Calculated properties

Within PBEsol, K2SiH6 (P-3m1) is found to have a second-order elastic constant C13 of 7.62 GPa, a second-order elastic constant C33 of 30.07 GPa, a second-order elastic constant C44 of 10.65 GPa, a VRH Poisson's ratio of 0.219, a longitudinal sound speed in the polycrystalline material of 4.799 km s⁻¹ and a speed of sound (shear waves, polycrystal) of 2.878 km s⁻¹. Within HISS, Pb₃ZnS₄ (No. 123) is found to have a second-order elastic constant C13 of 17.86 GPa, a second-order elastic constant C33 of 98.84 GPa, a second-order elastic constant C44 of 13.77 GPa, a VRH Poisson's ratio of 0.282, a longitudinal sound speed in the polycrystalline material of 3.520 km s⁻¹ and a speed of sound (shear waves, polycrystal) of 1.938 km s⁻¹. Within PBEsol, CsRbLi₂Te₂ (No. 99) is found to have a second-order elastic constant C13 of 12.00 GPa, a second-order elastic constant C33 of 25.85 GPa, a second-order elastic constant C44 of 7.19 GPa, a VRH Poisson's ratio of 0.263, a longitudinal sound speed in the polycrystalline material of 2.760 km s⁻¹ and a speed of sound (shear waves, polycrystal) of 1.565 km s⁻¹. SnGe₂SiSe₈ (No. 81) was studied in PBEsol, where its second-order elastic constant C13 equals 19.52 GPa, its second-order elastic constant C33 equals 34.34 GPa, its second-order elastic constant C44 equals 18.91 GPa, its VRH Poisson's ratio equals 0.246, its longitudinal sound speed in the polycrystalline material equals 2.632 km s⁻¹ and its speed of sound (shear waves, polycrystal) equals 1.528 km s⁻¹. ordered Sr₀.₅Ca₀.₅Se₃ (No. 81) was studied in PBEsol, where its second-order elastic constant C13 equals 19.56 GPa, its second-order elastic constant C33 equals 80.45 GPa, its second-order elastic constant C44 equals 23.18 GPa, its VRH Poisson's ratio equals 0.251, its longitudinal sound speed in the polycrystalline material equals 3.847 km s⁻¹ and its speed of sound (shear waves, polycrystal) equals 2.219 km s⁻¹. Within PBEsol, NbPt (P4/nmm) is found to have a second-order elastic constant C13 of 183.8 GPa, a second-order elastic constant C33 of 382.8 GPa, a second-order elastic constant C44 of 94.84 GPa, a Drude plasma energy ħω_p averaged over directions of 5.614 eV, an unscreened plasma energy in the basal plane of 6.006 eV and a bare c-axis plasma frequency ω_p,c of 4.734 eV. LiCdPSe₄ (No. 82) was studied in optB88-vdW, where its second-order elastic constant C13 equals 21.46 GPa, its second-order elastic constant C33 equals 31.94 GPa, its second-order elastic constant C44 equals 13.44 GPa, its VRH Poisson's ratio equals 0.327, its longitudinal sound speed in the polycrystalline material equals 2.998 km s⁻¹ and its speed of sound (shear waves, polycrystal) equals 1.522 km s⁻¹. RbScSe₂ (No. 166) was studied in LDA, where its second-order elastic constant C13 equals 30.06 GPa, its second-order elastic constant C33 equals 92.64 GPa, its second-order elastic constant C44 equals 32.73 GPa, its VRH Poisson's ratio equals 0.249, its longitudinal sound speed in the polycrystalline material equals 4.324 km s⁻¹ and its speed of sound (shear waves, polycrystal) equals 2.502 km s⁻¹.